Computed values

Crystal & Space group & Case & measured & Method & Remark & Result \\
\hline
Si$_{7}$C & #115 & biaxial ε$_{∥}$ = -2.4%, (110) plane & - & r²SCAN & - & lowest optical phonon at the zone centre (negative if imaginary) 113.5 cm⁻¹; mean lattice thermal conductivity at 300 K 41.22 W/(m K); lattice thermal conductivity across the c axis at 300 K 44.10 W/(m K); lattice thermal conductivity along the c axis at 300 K 35.45 W/(m K); mean lattice thermal conductivity at 300 K with a single isotope of each element 42.45 W/(m K) \\
Ta$_{5}$W & #164 & - & - & HSE & - & lowest optical phonon at the zone centre (negative if imaginary) 105.5 cm⁻¹ \\
FePtCu$_{2}$ & #99 & - & - & r²SCAN & - & lowest optical phonon at the zone centre (negative if imaginary) 105.2 cm⁻¹ \\
AlBP$_{2}$ & #160 & pressure: 8 GPa & - & r²SCAN & - & lowest optical phonon at the zone centre (negative if imaginary) 134.4 cm⁻¹ \\
stannite-type Cu$_{2}$CdGeTe$_{4}$ & - & uniaxially strained by +0.8% along [001] & - & PET-OMat-S+D3(BJ) (machine-learned potential) & - & lowest optical phonon at the zone centre (negative if imaginary) 31.54 cm⁻¹ \\
cinnabar (mercury sulfide) & - & - & - & r²SCAN+D3(BJ) & - & lowest optical phonon at the zone centre (negative if imaginary) 35.79 cm⁻¹; mean lattice thermal conductivity at 300 K 1.112 W/(m K); lattice thermal conductivity across the c axis at 300 K 0.952 W/(m K); lattice thermal conductivity along the c axis at 300 K 1.433 W/(m K); mean lattice thermal conductivity at 300 K with a single isotope of each element 1.117 W/(m K) \\
ZnTlAlSe$_{3}$Te & #1 & biaxial ε$_{∥}$ = -1%, (001) plane & - & GGA-PBEsol & - & lowest optical phonon at the zone centre (negative if imaginary) 53.68 cm⁻¹ \\
NaAgCdSiO$_{4}$ & #82 & - & - & HSE & - & lowest optical phonon at the zone centre (negative if imaginary) 58.22 cm⁻¹ \\
Ti$_{3}$GaAl$_{2}$ & #65 & - & - & HSE12s & - & lowest optical phonon at the zone centre (negative if imaginary) 178.2 cm⁻¹ \\
WAuNi$_{2}$ & #119 & - & - & MACE-MPA-0 (machine-learned potential) & - & lowest optical phonon at the zone centre (negative if imaginary) 121.1 cm⁻¹ \\
Ca3AlN3 & P4/mmm & +1% uniaxial strain along [001] & - & r²SCAN & - & lowest optical phonon at the zone centre (negative if imaginary) 119.9 cm⁻¹ \\
BaAu2TiTe4 & I222 & - & - & HSE & - & lowest optical phonon at the zone centre (negative if imaginary) 13.34 cm⁻¹ \\
HfTaMo$_{2}$ & #225 & - & - & SevenNet-0 (machine-learned potential) & - & lowest optical phonon at the zone centre (negative if imaginary) 56.31 cm⁻¹ \\
ThOHI & #166 & - & - & HSE06+D3(BJ) & - & lowest optical phonon at the zone centre (negative if imaginary) 53.22 cm⁻¹ \\
In2Se2BrI & Cm & - & - & DFT-LDA & doubtful: it relaxed to a cell whose proportions differ from the given one's by over 8% & lowest optical phonon at the zone centre (negative if imaginary) 26.66 cm⁻¹ \\
Ge$_{6}$SiC & #156 & biaxial ε$_{∥}$ = -0.75%, (0001) plane & - & GGA-PBEsol & - & lowest optical phonon at the zone centre (negative if imaginary) 50.21 cm⁻¹ \\
C15 YIr$_{2}$ & #227 & - & - & GGA-PBEsol & - & lowest optical phonon at the zone centre (negative if imaginary) 55.00 cm⁻¹ \\
SnGe$_{3}$O$_{4}$ & #1 & (001) biaxial strain, ε$_{∥}$ = +2.25%, ε$_{⊥}$ = 0 & - & r²SCAN+rVV10 & - & lowest optical phonon at the zone centre (negative if imaginary) 92.73 cm⁻¹ \\
BaRh$_{2}$GeAs & #107 & biaxial ε$_{∥}$ = +3%, (001) plane & - & r²SCAN & - & lowest optical phonon at the zone centre (negative if imaginary) 75.66 cm⁻¹ \\
GaSb$_{6}$P$_{2}$As$_{5}$ & #160 & - & - & PET-OMat-S (machine-learned potential) & - & lowest optical phonon at the zone centre (negative if imaginary) 25.13 cm⁻¹ \\
Mg$_{2}$CdZnS$_{4}$ & #38 & - & - & r²SCAN & - & lowest optical phonon at the zone centre (negative if imaginary) 51.17 cm⁻¹; mean electronic relative permittivity 4.542; long-wavelength refractive index (mean over directions) 2.131 \\
Ba$_{2}$RuAlO$_{6}$ & #225 & - & - & r²SCAN & not the ground state & lowest optical phonon at the zone centre (negative if imaginary) 141.8 cm⁻¹ \\
Mn$_{2}$Ge & #194 & biaxial ε$_{∥}$ = -1%, (0001) plane & - & SevenNet-0 (machine-learned potential) & - & lowest optical phonon at the zone centre (negative if imaginary) -112.3 cm⁻¹ \\
Y$_{2}$NBi & #129 & (110) biaxial strain, ε$_{∥}$ = +2%, ε$_{⊥}$ = 0 & - & r²SCAN & - & lowest optical phonon at the zone centre (negative if imaginary) 47.80 cm⁻¹ \\
Ti4N3 & Cmmm & -2.25% uniaxial strain along [010] & - & GGA-PBEsol & - & lowest optical phonon at the zone centre (negative if imaginary) 225.7 cm⁻¹ \\
CaO2 & C2/c & +3% uniaxial strain along [010], other dimensions held & unstrained CaO2 (tetragonal, I4/mmm): refractive index 1.895 (at 589 nm) & r²SCAN & - & lowest optical phonon at the zone centre (negative if imaginary) 164.3 cm⁻¹; mean electronic relative permittivity 3.173; long-wavelength refractive index (mean over directions) 1.781 \\
In$_{2}$SnSTe$_{2}$ & #156 & - & - & DFT-LDA & - & lowest optical phonon at the zone centre (negative if imaginary) 56.11 cm⁻¹ \\
Ta$_{2}$NbAsP$_{2}$ & #38 & uniaxially strained by -3% along [001] & - & HSE & - & lowest optical phonon at the zone centre (negative if imaginary) 144.1 cm⁻¹ \\
IrCoCu2Al4 & Cmm2 & - & - & GGA-PBEsol & - & lowest optical phonon at the zone centre (negative if imaginary) 103.6 cm⁻¹ \\
Ir$_{2}$PtNi & #119 & biaxial ε$_{∥}$ = -0.75%, (001) plane & - & HSE & - & lowest optical phonon at the zone centre (negative if imaginary) 139.9 cm⁻¹ \\
SrOBr & #12 & pressure: 1.5 GPa & - & PET-MAD-S 1.6+D3(BJ) (machine-learned potential) & - & lowest optical phonon at the zone centre (negative if imaginary) 69.73 cm⁻¹ \\
Zr$_{2}$TaNbGe$_{2}$ & #115 & - & - & PET-MAD-S 1.6 (machine-learned potential) & - & lowest optical phonon at the zone centre (negative if imaginary) 106.6 cm⁻¹ \\